{"formula": "LaY4Sb5", "sg": "Immm", "xc": "HSE06", "calculated band gap with spin-orbit coupling [eV]": 0.00}
{"formula": "tetragonal Ir5Rh2Fe", "sg": "I4/mmm, no. 139", "xc": "r2SCAN", "states at Fermi level with spin-orbit coupling [per eV per atom]": 0.90, "cohesive energy with spin-orbit coupling [eV/atom]": 5.95}